DFT results

Q: What does HSE06 give for oxygen-vacancy–nitrogen complex near the interface of an amorphous HfO2 film on amorphous InGaZn4O7 (distance from interface 2 into the amorphous InGaZn4O7: 0.9 Å) (remark: one site in one model; a metastable level; the glass itself may hold the carrier; the defect moves or rebonds away from this site; includes a wider rearrangement of the stack; this method missed its lab check)?
A: The transition level above valence band of amorphous InGaZn4O7 (+3/+2) is 2.08 eV.